Calculated properties

Crystal	Space group	Theory	Pd–O nearest-neighbor distance [angstrom]	Ba–O nearest-neighbor distance [angstrom]
Pd4BaO8	R-3m, #166	DFT (r2SCAN)	2.02	2.71